InAl2P2Sb [Imm2] (on the lattice of InAl2P2As) was studied in HSE06, where its calculated band gap equals 0.73 eV. Within LAK, Hg2SrSi2 [I4/mmm] is found to have a density of states within about 0.2 eV of the Fermi level of 0.318 states/eV per atom. Within HSE06, ScAcTeO6 [P312] is found to have a lowest optical phonon at the zone centre (negative if imaginary) of 100.6 cm⁻¹. Within HSE06, SrIn2P2 [R-3m] is found to have a calculated smallest direct gap of 0.881 eV. Zn3PI3 [Pm] (-3.6% uniaxial strain along [100], other dimensions held) was studied in PBEsol, where its lowest optical phonon at the zone centre (negative if imaginary) equals 34.88 cm⁻¹, its mean electronic relative permittivity equals 6.316 and its long-wavelength refractive index (mean over directions) equals 2.513. Within PBEsol, CuNi2Hf [I-4m2] (remark: doubtful) is found to have a Drude plasma energy (along c) of 3.432 eV. Within PET-OMAD-S (machine-learned potential), wurtzite gallium antimonide [P63mc] is found to have a bulk modulus of 48 GPa. In experiments on GaSb (F-43m), the bulk modulus is 56 GPa (polycrystal, 298 K). Rb3BrI2 [P-3m1] was studied in PBEsol+D3(BJ), where its calculated smallest direct gap equals 3.877 eV. Within LDA, B3P2Bi [P3m1] is found to have a formation energy of 0.22 eV per atom. Ti2Nb2GeSi [P4mm] was studied in rSCAN, where its density of states within about 0.2 eV of the Fermi level equals 0.608 states/eV per atom. Within MACE-MPA-0+D3(BJ) (machine-learned potential), Cd2ZnBeSeTe3 [Amm2] is found to have a shear modulus (Hill average) of 17.61 GPa, a Young's modulus (Hill average) of 47.49 GPa, a highest zone-centre vibration of the computed cell of 475.6 cm⁻¹, an energy of mixing from Be2Cd2SeTe3 and Zn2Cd2SeTe3 in the Amm2 structure of -7.390 meV/atom, a Poisson's ratio (Hill average) of 0.348 and a longitudinal speed of sound in a polycrystal of 3.679 km/s. Within PBEsol, InCd3 [Pm-3m] is found to have a volume of 22.0 Å³ per atom. Zn2Hg4S3Se3 [P3m1] was studied in r²SCAN (remark: without LO-TO splitting), where its highest zone-center phonon frequency equals 315 cm⁻¹. CsRb2I3 [P-3m1] was studied in HSE06, where its calculated smallest direct gap equals 4.794 eV. Within HSE06, GaNi2Co [P4/mmm] is found to have a density of states within about 0.2 eV of the Fermi level of 0.323 states/eV per atom, a spin polarisation near the Fermi level of -18.01 % and a largest spin moment on one atom of 2.064 μB. In2MgCa [Fm-3m] was studied in PBEsol, where its longitudinal speed of sound in a polycrystal equals 3.747 km/s, its transverse speed of sound in a polycrystal equals 2.058 km/s and its elastic Debye temperature equals 234.9 K. Within MACE-MPA-0 (machine-learned potential), PtSnO4 [I41md] is found to have a bulk modulus of 175 GPa. Sc2RuCo [P4/mmm] was studied in HSE06, where its formation energy equals -0.47 eV per atom. Ni2NbSi2 [I4/mmm] was studied in MACE-MPA-0 (machine-learned potential), where its elastic constant C44 equals 84.38 GPa, its Poisson's ratio (Hill average) equals 0.327, its longitudinal speed of sound in a polycrystal equals 6.370 km/s, its transverse speed of sound in a polycrystal equals 3.231 km/s and its elastic Debye temperature equals 460.0 K. Within PBEsol, LiSb3O4Br2 [Amm2] is found to have a bulk modulus of 52 GPa. Within r²SCAN, InAl3Zn2Y6 [I4mm] is found to have a density of states within about 0.4 eV of the Fermi level of 0.501 states/eV per atom, a highest zone-centre vibration of the computed cell of 264.2 cm⁻¹ and an energy of mixing from Y3ZnAl2 and Y3ZnIn2 in the P4/mmm structure of 5.757 meV/atom. ZnGaAlS2O2 [C2] was studied in PBEsol, where its formation energy equals -1.44 eV per atom. Hf2Ti2CN3 [Pmmm] was studied in PET-OMAD-S (machine-learned potential), where its shear modulus (Hill average) equals 174.2 GPa, its Young's modulus (Hill average) equals 428.4 GPa, its Poisson's ratio (Hill average) equals 0.229, its longitudinal speed of sound in a polycrystal equals 7.071 km/s, its transverse speed of sound in a polycrystal equals 4.190 km/s and its elastic Debye temperature equals 629.0 K. Sn2O3 (tin sesquioxide) [R-3] was studied in DSH, where its calculated band gap equals 3.86 eV.